amorphous Ga-Zn oxide (Ga:Zn = 5:1), Ga atom (bonded to 4 O at 1.83 to 1.89 Å), defect-free, quenched sample 7 by r2SCAN with semicore states (remark: such values missed their lab check; a learned potential made the glass) -> ⁷¹Ga quadrupolar coupling constant C_Q -21.6 MHz
amorphous In-Ga-Zn oxide (In:Ga:Zn = 1:4:1), Ga atom (bonded to 4 O; 2.84 Å from the defect) at interstitial H (charge -1; as H on metal; nearest metals Ga at 1.6 Å, Zn at 1.8 Å, Ga at 2.8 Å, Ga at 2.9 Å and Ga at 3.0 Å) by r2SCAN (remark: such values missed their lab check; a learned potential made the glass; usually not the lowest form at this charge) -> ⁷¹Ga quadrupolar coupling constant C_Q -22.7 MHz, quadrupolar asymmetry 0.87
amorphous In-Ga oxide (In:Ga = 1:5), Ga atom (bonded to 4 O; 3.89 Å from the defect) at interstitial H (charge +1; as a hydroxyl; nearest metals Ga at 2.3 Å, Ga at 2.6 Å, Ga at 2.8 Å, Ga at 2.8 Å and Ga at 2.8 Å) by r2SCAN (remark: such values missed their lab check; a learned potential made the glass) -> ⁷¹Ga quadrupolar coupling constant C_Q 17.3 MHz, quadrupolar asymmetry 0.31
amorphous indium-gallium oxide (1:2 In:Ga), Ga atom (bonded to 5 O at 1.89 to 2.13 Å), defect-free, melt-quenched sample 5 by r2SCAN with semicore states (remark: such values missed their lab check; a learned potential made the glass) -> ⁷¹Ga quadrupolar coupling constant C_Q -14.5 MHz